Simulation summary

Compound & Symmetry & System & Method & Remark & Electron band mass [mₑ] & observed \\
\hline
zinc-blende InP & F-43m & +1.2% biaxial strain in the (001) plane & DFT (LDA) & doubtful: the gap is so narrow that the bands may be inverted & 0.03 & unstrained InP (cubic, F-43m): electron mass 0.08 m_e \\
ordered W$_{0.75}$Mo$_{0.25}$Se$_{1.25}$Te$_{0.75}$ & Pm, #6 & +3.6% shear, axes [010] and [001] & DFT-PBE & doubtful & 0.54 & - \\
Hf3S4Se2 & - & sheet, -1.5% biaxial strain in its plane & WC & doubtful & 0.37 & - \\
FeH$_{6}$MgPb & F-43m, #216 & - & revPBE & - & 0.84 & - \\
2H-carborundum & - & - & WC & - & 0.35 & SiC (phase not stated): electron mass 0.6 m_e \\
B2 caesium iodide & - & pressurized to 8 GPa & DFT-r2SCAN & - & 0.40 & CsI (CsCl type, Pm-3m) at ambient pressure: electron mass 0.96 m_e (polaron mass) \\
ordered Ba$_{0.5}$Ca$_{0.5}$ZrO$_{3}$ & P4/mmm, #123 & - & WC & - & 0.49 & - \\
ordered BiI$_{0.5}$Br$_{0.5}$ & Cm, #8 & +3% shear, axes [100] and [010] & PBE+D3 & - & 0.28 & - \\
WS2 & - & sheet, -1% biaxial strain in its plane & DFT-PBEsol & - & 0.63 & - \\
diantimony triselenide & Pnma, #62 & under uniaxial strain of +3% in the [010] direction & PBE+D3(BJ) & doubtful & 0.26 & unstrained Sb2Se3 (Pnma): electron mass 2.2 m_e \\
ordered CuIn$_{0.5}$Ga$_{0.5}$O$_{2}$ & C2/m, #12 & under uniaxial strain of +1% in the [001] direction & DFT-r2SCAN & - & 0.48 & - \\
O$_{6}$SnSrTi$_{2}$ & P4mm, #99 & - & PBE+U & doubtful & 0.79 & - \\
ClFK$_{2}$O$_{4}$S$_{2}$ & Pm, #6 & under uniaxial strain of -3% in the [100] direction & DFT-PBEsol & doubtful & 0.42 & - \\
ordered AlP$_{0.25}$As$_{0.75}$ & Cc, #9 & - & SCAN & doubtful & 0.32 & - \\
Be$_{3}$MgO$_{4}$ & I-42m, #121 & - & PBE+D3(BJ) & - & 0.47 & - \\
HfO$_{8}$SrTa$_{2}$ & Cm, #8 & (001)-plane biaxial strain: +1.5%, cell clamped out of plane & DFT-PBE & - & 1.24 & - \\